Computed values

Crystal, Symmetry, System, Theory, Remark, Result
cubic Fe2CoRh, No. 225, -, DFT-PBEsol, -, spin polarisation near the Fermi level -59.93 %; shear modulus (Hill average) 78.61 GPa; Young's modulus (Hill average) 210.8 GPa; highest zone-centre vibration of the computed cell 221.6 cm⁻¹; largest spin moment on one atom 2.911 μB; Drude plasma energy (mean over directions) 5.501 eV
L12 Ni3Fe(111), -, 8.1-Å-thick slab, DFT-PBEsol, doubtful, spin polarisation near the Fermi level -64.86 %
trigonal CoCuAl(11-20), No. 156, 6.7-Å-thick slab, DFT-PBE, -, spin polarisation near the Fermi level -37.24 %; largest spin moment on one atom 1.574 μB
tetragonal MnFeNi2(100), No. 119, 3.6-Å-thick slab, DFT (r2SCAN), doubtful, spin polarisation near the Fermi level -54.75 %